Simulation summary

r²SCAN predicts that Mo2Mn2CuAl2B2 (Cmmm) has a largest site-resolved magnetic moment of 3.67 Bohr magnetons, a magnetization of 0.00 T, a magnitude of the spin polarization at the Fermi level of 0.00 % and a FM stabilisation energy against the most favourable competing order of -170 meV per magnetic atom. r²SCAN gives CaSc5V3 (P4/nmm) a largest site-resolved magnetic moment of 1.86 Bohr magnetons, a magnetization of 0.00 T and a magnitude of the spin polarization at the Fermi level of 0.00 %.